Simulation summary

Crystal & Symmetry & Case & Theory & Remark & Isotropic HFCC of ⁸⁹Y [MHz] & Y-89 axial HFCC b (A∥ = a$_{iso}$ + 2b) [MHz] \\
\hline
cubic Y2O3 & Ia-3 & Ge on Y's site next to interstitial H, charge -1, spin 1/2, on the Y site with 6 O at a mean 2.28 Å, about C1 symmetry, nucleus: Y with 6 O at 2.13 to 2.37 Å, 3.42 Å from the atom with the most spin & DD-PBE0 on HSE06 geometries & this charge is never the stable one; the isotropic part lacks core polarization & -4.08 & -1.12 \\